Calculated properties

[HSE06] Y₂Ag₂TeSSe₂ (#8) (remark: doubtful: it includes the strain energy of another functional's geometry): YAgSSe–YAgTeSe mixing energy (Cmm2 endmembers as reference) = 5.950 meV/atom